Computed values

alpha-aluminum oxide (R-3c), Hg_Al center, total spin moment of 0 μB in the -1 charge state and 1 μB in the -2 charge state; r²SCAN (remark: such energies were too low in their lab check); vertical optical ionization energy, electron to the conduction band, initial charge state -2: 2.03 eV; classical (Franck-Condon) emission energy for radiative hole capture at charge -2: 5.12 eV
decomposition of adsorbed WCl to W and Cl adatoms on Si-terminated tetragonal-phase WSi2(112) already carrying 4.8 I adatoms per square nanometer, periodic surface cell of 1.24 square nanometres; rev-vdW-DF2 (remark: this method missed its lab check on clean surfaces' barriers; the saddle has no imaginary mode on a rigid slab; the surface itself rearranges; the layer rearranges into a higher form than its reference, and a lower one may exist); forward activation barrier from the adsorbed reactant: 0.39 eV; ΔETS relative to the clean surface (gas-phase reference for both): -0.25 eV
IGZO (P2/m), W_In–V_Ga complex, Ga and Zn ordered in rows, charge -1, spin 1/2, on the In site with 6 O at a mean 2.19 Å, about C1 symmetry, nucleus: W with 6 O at 1.80 to 2.10 Å, part of the defect and with the most spin; HSE (remark: transition-metal guests' couplings missed their lab check; sensitive to the k-mesh; the orbital term is left out, and may be large; the isotropic part lacks core polarization; in a test radical the isotropic part was over 25% off the all-electron value); b(¹⁸³W) (hyperfine tensor with A∥ = a + 2b): -34.3 MHz
gallium arsenide, Si_Ga–V_Ga complex, charge -1, spin 1/2, about C1 symmetry, nucleus: As with 4 Ga at 2.45 to 2.48 Å, 4.08 Å from the atom with the most spin; r2SCAN on HSE06 geometries (remark: the sign means little, as η is near 1); CQ(⁷⁵As): 7.39 MHz
initially bare amorphous HfO2 surface with O replaced by 2 F (10.0 per nm²), recoil ejection of HfF from the surface, outward-normal kick to the whole HfF group incl. shared ligands, 5 Hf-O, 2 Hf-F and 1 F-Hf bonds to the surface, Hf 3.97 Å below the highest atom, 1.19 nm² cell, 0 K; r2SCAN molecular dynamics (remark: not checked against measurements; a learned potential made the glass); estimated outward kinetic energy Ek retained by HfF2O after ejection by a recoil of 22.4 eV: 2.61 eV; estimated outward kinetic energy Ek retained by HfF2O after ejection by a recoil of 29.37 eV: 8.10 eV
Co1 Ge2 Y1 (Cmcm); RPBE; a-axis length: 4.1822 Å; unit-cell edge length b: 16.7023 Å; c: 4.2017 Å
Ru(trimethylenemethane)(CO)3* → Ru(CO)3* + trimethylenemethane* on Ru(10-15) precovered with 8.9 O per nm², 1.69 nm² cell, tmm: trimethylenemethane; rev-vdW-DF2 (remark: this method missed its lab check on clean surfaces' barriers; the layer has a lower arrangement that the search missed; the layer rearranges into a higher form than its reference, and a lower one may exist; the search may have missed a lower arrangement of the layer); apparent activation energy relative to the gas-phase reactant: -1.77 eV
N2O adsorbed on Si0.5Ge0.5(100)-(2×1), with one Cl on each dimer atom, coverage 0.82 per nm², intact; rev-vdW-DF2//r2SCAN+rVV10 (remark: not checked against measurements; one random arrangement of the alloy; at best metastable, as a reacted form is lower in r2SCAN+rVV10); Ead (negative values indicate attraction to the surface): -0.13 eV
dicobalt hexacarbonyl tert-butylacetylene adsorbed on fluorinated bixbyite Y2O3(111), with 3.1 bridging F per nm², coverage 0.52 × 10¹⁴ cm⁻², molecular state; rev-vdW-DF2//r2SCAN+rVV10 (remark: not checked against measurements; a bond of the surface opens); Ead (negative values indicate attraction to the surface): -1.18 eV
amorphous gallium zinc oxide with an atomic Ga:Zn ratio of 5:1, Ga atom (bonded to 5 O; 3.38 Å from the defect) at an O vacancy with one H 2.9 Å away (charge -1; as H on metal; the missing O was bonded to 3 Ga; the metals nearest to the vacant site are Ga at 1.6 Å, Ga at 1.6 Å, Ga at 2.1 Å, Ga at 3.4 Å and Ga at 3.4 Å); LAK on r2SCAN geometries (remark: such values missed their lab check; a learned potential made the glass; metals trap two of the electrons); C_Q(⁷¹Ga): 3.4 MHz
gaseous Me-amd, name: the neutral radical of the N,N'-dimethylacetamidinato ligand; G0W0@ωB97X-D3(BJ)//ωB97X-D3(BJ) (remark: not checked against measurements); ionization energy of occupied level 13, counted from the highest, degenerate levels grouped: 15.9 eV; ionization energy of occupied level 14, counted from the highest, degenerate levels grouped: 15.9 eV; ionization energy of occupied level 15, counted from the highest, degenerate levels grouped: 16.4 eV; ionization energy of occupied level 16, counted from the highest, degenerate levels grouped: 17.3 eV; ionization energy of occupied level 17, counted from the highest, degenerate levels grouped: 21.5 eV; ionization energy of occupied level 18, counted from the highest, degenerate levels grouped: 22.5 eV
hafnium nitride (Fm-3m), vacancy-mediated migration of bismuth, N-site substitutional–vacancy pair, vacancy also on the N site; RPBE on r2SCAN geometries (remark: not checked against measurements; activation energies built on it missed their lab check); migration barrier in all three dimensions: 2.83 eV; E_saddle,max (solute hops) − E_min (solute–vacancy pair): 2.83 eV
lone Si ad-atom on Ag(100); transition-state theory on PBEsol with r2SCAN+rVV10's prefactor (remark: the same calculation in r2SCAN+rVV10 missed its lab check on barriers; the prefactor is assumed, and may be tenfold off); atomic exchange rate per path, adatom with surface atom, at 25 °C: 130000 s⁻¹; atomic exchange rate per path, adatom with surface atom, at 100 °C: 4.3e+06 s⁻¹; atomic exchange rate per path, adatom with surface atom, at 250 °C: 2.4e+08 s⁻¹; atomic exchange rate per path, adatom with surface atom, at 400 °C: 2.3e+09 s⁻¹
HZO (P21), Rh_Hf center, chemically ordered alloy, elemental reservoirs (Δμi = 0 for all species); rev-vdW-DF2 with HSE06 band edges (remark: not checked against measurements); ΔHf (EF = E_VBM + Eg/2): 9.07 eV; most stable charge state with the Fermi level at midgap: -1 e
gas-phase reaction of Rh(acac)(cod) with CH3CH2I to give Rh(C2H5)(acac)(cod)I, acac: acetylacetonate, cod: 1,5-cyclooctadiene; PBE0-D3(BJ)//ωB97X-D3(BJ) (remark: the same calculation in ωB97M-V missed its lab check on transition metals' reaction enthalpies); enthalpy change from reactants to products at 298 K: 17.2 kJ mol⁻¹
diamond(111) fully terminated by H, one per top-layer C atom, etch step (*C)3CH + Cl(g) → (*C)3C• + HCl(g) (Cl• taking H), in-plane supercell area: 0.88 nm2; HSE06-D3(BJ)//r2SCAN+rVV10 (remark: this method missed its lab check on barriers; its electronic state is in doubt; no saddle was found; semilocal DFT tends to lower or remove radicals' barriers; the gas has taken charge in one state, which semilocal DFT tends to put too low); activation energy Ea, referenced to the adsorbed state: 0.69 eV
clean (101) surface of anatase TiO2, reaction Ti* + 2 Ga(CH3)3(g) → [2 Ga in Ti's place, with 2 CH3 adsorbed]* + Ti(CH3)4(g) at a top Ti atom (originally bonded to 5 O), in-plane supercell area: 1.55 nm2; rev-vdW-DF2//r2SCAN+rVV10 (remark: not checked against measurements; a state may be metastable); ΔE_rxn of the conversion: 2.53 eV
orthorhombic Hf0.5Zr0.5O2 (Pbcn, nonpolar) doped with 6.25 cation% Sc and 3.12 anion% Cl, 0 GPa, Hf15Zr15Sc2O62Cl2 quasirandom supercell, single configuration; HSE06 on r2SCAN+rVV10 geometries (remark: not checked against measurements); top of the occupied states relative to that of the polar Pca2_1 phase, anion-aligned: -0.32 eV; E_CBM − E_CBM(polar Pca21 phase), aligned at the anions: 0.22 eV
ditantalum nitride (P-31m), C_i diffusion, in its stable configuration C displaces N and occupies its site, in the direction of fastest diffusion, which lies in the (001) plane; PBEsol + harmonic transition-state theory on rescaled r2SCAN geometries and vibrations (remark: not checked against measurements; the lowest interstitial has a host atom off its site, which may take a high barrier to reach; in the undisturbed crystal it would dissolve less, bind to vacancies more strongly and perhaps move faster; reaching this path from the most stable site may cost more); common logarithm of the diffusion constant in m² s⁻¹ at 100 °C: -51.7; common logarithm of the diffusion constant in m² s⁻¹ at 400 °C: -31.9; common logarithm of the diffusion constant in m² s⁻¹ at 800 °C: -22.8; diffusion activation energy Q (from the slope of the Arrhenius plot at 400 °C): 3.29 eV; log₁₀ of the diffusivity prefactor in m²/s at 400 °C: -7.3
Si3N4 on polar Al0.25Ga0.75N surfaces, interstitial H (charge -1; 4.6 Å into the Al0.25Ga0.75N from the interface at the N face (000-1) of Al0.25Ga0.75N; nearest its centre are H at 0.0 Å, Al at 1.8 Å and Al at 1.8 Å) in a stack; PBEsol on HSE06 geometries (remark: atoms' shifts narrowly missed their lab check; one small model of the interface); defect-induced initial-state Al 2p binding-energy shift averaged over 2 atoms 1.8 Å from the defect center (lower-valued of 2 site types at that distance): -0.56 eV; defect-induced chemical shift of the aluminum 2p binding energy (initial state, one atom, higher-valued of 2 environments at 1.8 Å from the defect centre): -0.50 eV; initial-state N 1s shift from the defect for the 3rd highest-valued of 3 atom sorts at 2.3 Å from the defect's centre, averaged over 2 atoms: -0.75 eV; change in N 1s binding energy on introducing the defect (initial-state model, single-atom value, 2nd highest among 3 kinds of site 2.3 Å from the defect centre): -0.70 eV; initial-state N 1s binding-energy shift caused by the defect (mean over 3 atoms 2.3 Å from the defect's centre, the highest in value of 3 sorts there): -0.47 eV; initial-state Al 2p XPS shift produced by the defect at a single atomic site 2.6 Å from its center: -0.34 eV
an extra C atom in amorphous Ti42C17N41, in one cell, at the most stable site, with nearby atoms C 1.41, C 1.45, Ti 2.05, Ti 2.57 Å away; r²SCAN (remark: a most stable site has a host atom moved to another place, and a lower one may have been missed; a learned potential made the glass); Bader atomic charge q(C): -0.63 e; estimated partial volume per C atom: 4.8 Å3; greatest distance moved by a host atom (one of the carbon atoms): 1.63 Å
clean AlN(10-10) surface, etch step SF4(g) → 2 F (each on 1 Al) + SF2 (on 1 N), with the surface's Al-N formed, and Al-N parted (SF4 breaking its S-F bond), lateral cell size: 0.93 nm²; r2SCAN+rVV10 (remark: crowded by its periodic images); theoretical band gap of the thin slab before the reaction step, including surface states: 3.12 eV; theoretical E_gap (thin slab, incl. surface states, products adsorbed): 3.21 eV
MnP-type NiSi (011) twin boundary with Co in place of Ni, solute coverage 1.51 atoms/nm²; PBEsol + Landauer transport (remark: the same calculation in r2SCAN missed its lab check on pure metals' clean boundaries; the solute hardly binds there; the solute's site lies off the boundary plane; may not be converged); excess specific resistance relative to the clean boundary: 0.34 fΩ m²; area-specific resistance: 2.12 fΩ m²; average probability of electron reflection: 54.7 %; G/A (Landauer): 0.2582 ×10¹⁵ S/m²
MgZnO2(Pmc21):Sb_Zn 6.25%, 1.3×10²¹ cm⁻³, chemically ordered alloy, neutral supercell dopants, host r2SCAN lattice constants, m site symmetry, SOC neglected; LAK on r2SCAN geometries (remark: the same calculation in HSE06 missed its lab check; another form is close in energy, and other methods may prefer it; the Fermi level is uncertain); Fermi level position with respect to the valence band edge (EF − Ev): 3.897 eV; optical band gap widening: 1.054 eV